According to r2SCAN+rVV10, K4Na14Ba9O18 (space group P4mm) has a theoretical density of 4.29 g/cm³, a formation energy ΔE_cp relative to the most competing phases of 10 meV atom⁻¹ and a cohesive energy of 3.95 eV atom⁻¹.
According to hybrid DFT (HSE06), the lanthanum bismuth oxide La₁₀Bi₈O₂₇ (space group P1) has a calculated smallest direct gap of 2.22 eV and a calculated band gap with SOC of 2.10 eV.